CaRu2GeAs [I4mm, no. 107] by GGA-PBEsol => lowest zone-center optical phonon frequency (negative if imaginary) 140.3 1/cm
MgCaTe2 [P4/mmm, no. 123] by HISS => elastic Debye temperature θ_D 269.5 K
B2NP [Pmn21, no. 31], -2.25% uniaxial deformation along [010], cell otherwise fixed by HLE17 => calculated E_gap 1.63 eV
KCaCoH6 [F-43m, no. 216] by DFT-LDA => bulk modulus 46 GPa